{"formula": "CaCd2As2", "sg": "P-3m1", "case": "(11-20) surface, 6.7 Å film", "xc": "HSE06@PBE", "ionization energy [eV]": 4.71}
{"formula": "Hg2SeS", "sg": "P-4m2", "xc": "DFT-r2SCAN", "highest zone-centre vibration of the computed cell [cm⁻¹]": 250.3, "energy of mixing from HgS and HgSe in the F-43m structure [meV/atom]": 4.843}